Computed values

crystal, symmetry, case, method, remark, result
2H-MoS2, P63/mmc, Pd on Mo's site, G0W0 from r2SCAN + r2SCAN+rVV10 relaxation energies, less sure for a partly filled d or f shell; a charge may not be stable; a lower state may be missing; a doubtful quasiparticle; not converged with the cell's size; not checked against measurements, transition level above valence band (-1/-2) 1.40 eV
aminated monoclinic HfO2(001) with bridging NH2 at 3.8 per nm² and bridging OH at 3.8 per nm², -, "etch step *Hf + *OH + HCl(g) + H2O(g) → *Hf-Cl + H2O(g) + H2O(g) (HCl turning OH into H2O, with H2O as the proton's relay), A = 1.06 nm² per surface cell", ωB97M-V//r2SCAN+rVV10, "not checked against measurements; a barrierless path may exist; the surface is metastable, as it has a lower form", activation barrier (from the adsorbed state) 0.08 eV; transition-state energy (relative to the separated reactants) -0.63 eV